Computed values

## Zr₂N in P4₂/mnm, (100) facet, slab thickness = 5.4 Å
DFT-PBEsol results
mean density of states in a window of roughly ±0.2 eV centred on E_F: 1.297 states/eV per atom

## CoTi in Pm3̄m, (110) facet, slab thickness = 4.2 Å
DFT-PBEsol results
remark: doubtful
mean density of states in a window of roughly ±0.2 eV centred on E_F: 0.899 states/eV per atom

## η2-AlCu in C2/m, (100) surface, 6.0 Å film
WC results
mean density of states in a window of roughly ±0.2 eV centred on E_F: 0.345 states/eV per atom

## PtNiAl3 in P3m1, (11-20) surface, 8.2 Å film
r2SCAN+rVV10 results
mean density of states in a window of roughly ±0.2 eV centred on E_F: 0.317 states/eV per atom